Calculated properties

Compound & Case & Functional & Remark & Result \\
\hline
gaseous InBr3(CO) & name: tribromo(carbonyl)indium & binary-encounter-Bethe (BEB) theory on G0W0 levels//ωB97X-D3(BJ) & not checked against measurements & 12 eV total electron ionisation (EI) cross-section 0.910 Å²; 15 eV total electron ionisation (EI) cross-section 4.04 Å²; 20 eV total electron ionisation (EI) cross-section 8.52 Å²; 30 eV total electron ionisation (EI) cross-section 14.2 Å²; 50 eV total electron ionisation (EI) cross-section 18.5 Å²; 70 eV total electron ionisation (EI) cross-section 19.1 Å² \\
gaseous AsCl2(OiPr) & name: dichloro(isopropoxy)arsine & binary-encounter-Bethe (BEB) theory on Hartree-Fock orbitals with an ωB97M-V threshold & not checked against measurements & 12 eV total electron ionisation (EI) cross-section 0.202 Å²; 15 eV total electron ionisation (EI) cross-section 1.63 Å²; 20 eV total electron ionisation (EI) cross-section 5.71 Å²; 30 eV total electron ionisation (EI) cross-section 11.7 Å²; 50 eV total electron ionisation (EI) cross-section 16.9 Å²; 70 eV total electron ionisation (EI) cross-section 18.1 Å² \\
gaseous BrO2 & name: bromine dioxide & binary-encounter-Bethe (BEB) theory on G0W0 levels//ωB97X-D3(BJ) & not checked against measurements & 12 eV total electron ionisation (EI) cross-section 0.0768 Å²; 15 eV total electron ionisation (EI) cross-section 0.623 Å²; 20 eV total electron ionisation (EI) cross-section 1.91 Å²; 30 eV total electron ionisation (EI) cross-section 3.98 Å²; 50 eV total electron ionisation (EI) cross-section 5.97 Å²; 70 eV total electron ionisation (EI) cross-section 6.60 Å² \\
gaseous TiCl3(O2CH) & name: trichloro(formato)titanium & binary-encounter-Bethe (BEB) theory on G0W0 levels//ωB97X-D3(BJ) & not checked against measurements & 12 eV total electron ionisation (EI) cross-section 0.0759 Å²; 15 eV total electron ionisation (EI) cross-section 2.02 Å²; 20 eV total electron ionisation (EI) cross-section 6.05 Å²; 30 eV total electron ionisation (EI) cross-section 11.8 Å²; 50 eV total electron ionisation (EI) cross-section 16.7 Å²; 70 eV total electron ionisation (EI) cross-section 17.9 Å² \\
gaseous HCOOMe & name: methyl formate & binary-encounter-Bethe (BEB) theory on G0W0 levels//ωB97X-D3(BJ) & not checked against measurements & 12 eV total electron ionisation (EI) cross-section 0.0524 Å²; 15 eV total electron ionisation (EI) cross-section 0.518 Å²; 20 eV total electron ionisation (EI) cross-section 1.94 Å²; 30 eV total electron ionisation (EI) cross-section 4.54 Å²; 50 eV total electron ionisation (EI) cross-section 7.06 Å²; 70 eV total electron ionisation (EI) cross-section 7.87 Å² \\
gaseous AsHCl2 & name: dichloroarsine & binary-encounter-Bethe (BEB) theory on G0W0 levels//ωB97X-D3(BJ) & not checked against measurements & 12 eV total electron ionisation (EI) cross-section 0.248 Å²; 15 eV total electron ionisation (EI) cross-section 1.78 Å²; 20 eV total electron ionisation (EI) cross-section 4.62 Å²; 30 eV total electron ionisation (EI) cross-section 8.28 Å²; 50 eV total electron ionisation (EI) cross-section 10.9 Å²; 70 eV total electron ionisation (EI) cross-section 11.1 Å² \\
gaseous AsOBr3 & name: tribromooxoarsenic & binary-encounter-Bethe (BEB) theory on G0W0 levels//ωB97X-D3(BJ) & not checked against measurements & 12 eV total electron ionisation (EI) cross-section 0.318 Å²; 15 eV total electron ionisation (EI) cross-section 2.72 Å²; 20 eV total electron ionisation (EI) cross-section 6.90 Å²; 30 eV total electron ionisation (EI) cross-section 12.2 Å²; 50 eV total electron ionisation (EI) cross-section 16.2 Å²; 70 eV total electron ionisation (EI) cross-section 16.8 Å² \\
gaseous Ni(O)H & name: hydridooxonickel & binary-encounter-Bethe (BEB) theory on Hartree-Fock orbitals with an ωB97M-V threshold & not checked against measurements; a ground state's spin is unsure & 12 eV total electron ionisation (EI) cross-section 0.0942 Å² \\
gaseous AsCl2(NHMe) & name: dichloro(methylamino)arsine & binary-encounter-Bethe (BEB) theory on G0W0 levels//ωB97X-D3(BJ) & not checked against measurements & 12 eV total electron ionisation (EI) cross-section 0.559 Å²; 15 eV total electron ionisation (EI) cross-section 2.60 Å²; 20 eV total electron ionisation (EI) cross-section 6.42 Å²; 30 eV total electron ionisation (EI) cross-section 11.6 Å²; 50 eV total electron ionisation (EI) cross-section 15.6 Å²; 70 eV total electron ionisation (EI) cross-section 16.3 Å² \\
gaseous SnCl2(NH2)2 & name: diamidodichlorotin & binary-encounter-Bethe (BEB) theory on G0W0 levels//ωB97X-D3(BJ) & not checked against measurements & 12 eV total electron ionisation (EI) cross-section 0.304 Å²; 15 eV total electron ionisation (EI) cross-section 2.34 Å²; 20 eV total electron ionisation (EI) cross-section 6.05 Å²; 30 eV total electron ionisation (EI) cross-section 11.1 Å²; 50 eV total electron ionisation (EI) cross-section 15.1 Å²; 70 eV total electron ionisation (EI) cross-section 15.8 Å² \\
gaseous BeMe2 & name: dimethylberyllium & binary-encounter-Bethe (BEB) theory on G0W0 levels//ωB97X-D3(BJ) & not checked against measurements & 12 eV total electron ionisation (EI) cross-section 0.178 Å²; 15 eV total electron ionisation (EI) cross-section 1.15 Å²; 20 eV total electron ionisation (EI) cross-section 3.31 Å²; 30 eV total electron ionisation (EI) cross-section 6.19 Å²; 50 eV total electron ionisation (EI) cross-section 8.28 Å²; 70 eV total electron ionisation (EI) cross-section 8.58 Å² \\
gaseous IrO2F & name: fluorodioxoiridium & binary-encounter-Bethe (BEB) theory on Hartree-Fock orbitals with an ωB97M-V threshold & not checked against measurements; its ionization threshold is unsure & 12 eV total electron ionisation (EI) cross-section 0.0520 Å²; 15 eV total electron ionisation (EI) cross-section 0.311 Å²; 20 eV total electron ionisation (EI) cross-section 1.31 Å² \\
gaseous InCl3(NCMe) & name: (acetonitrile)trichloroindium & binary-encounter-Bethe (BEB) theory on G0W0 levels//ωB97X-D3(BJ) & not checked against measurements & 12 eV total electron ionisation (EI) cross-section 0.586 Å²; 15 eV total electron ionisation (EI) cross-section 3.33 Å²; 20 eV total electron ionisation (EI) cross-section 7.92 Å²; 30 eV total electron ionisation (EI) cross-section 14.3 Å²; 50 eV total electron ionisation (EI) cross-section 19.6 Å²; 70 eV total electron ionisation (EI) cross-section 20.6 Å² \\
gaseous CuBr2 & name: copper dibromide & binary-encounter-Bethe (BEB) theory on G0W0 levels//ωB97X-D3(BJ) & not checked against measurements & 12 eV total electron ionisation (EI) cross-section 0.444 Å²; 15 eV total electron ionisation (EI) cross-section 2.26 Å²; 20 eV total electron ionisation (EI) cross-section 4.89 Å²; 30 eV total electron ionisation (EI) cross-section 8.14 Å²; 50 eV total electron ionisation (EI) cross-section 10.7 Å²; 70 eV total electron ionisation (EI) cross-section 11.1 Å² \\
gaseous NFBr & name: bromofluoronitrogen & binary-encounter-Bethe (BEB) theory on G0W0 levels//ωB97X-D3(BJ) & not checked against measurements & 12 eV total electron ionisation (EI) cross-section 0.0752 Å²; 15 eV total electron ionisation (EI) cross-section 0.792 Å²; 20 eV total electron ionisation (EI) cross-section 2.09 Å²; 30 eV total electron ionisation (EI) cross-section 4.15 Å²; 50 eV total electron ionisation (EI) cross-section 6.05 Å²; 70 eV total electron ionisation (EI) cross-section 6.59 Å² \\
gaseous Si(CF3)F & name: fluoro(trifluoromethyl)silicon & binary-encounter-Bethe (BEB) theory on G0W0 levels//ωB97X-D3(BJ) & not checked against measurements & 12 eV total electron ionisation (EI) cross-section 0.162 Å²; 15 eV total electron ionisation (EI) cross-section 0.510 Å²; 20 eV total electron ionisation (EI) cross-section 1.73 Å²; 30 eV total electron ionisation (EI) cross-section 4.50 Å²; 50 eV total electron ionisation (EI) cross-section 7.39 Å²; 70 eV total electron ionisation (EI) cross-section 8.54 Å² \\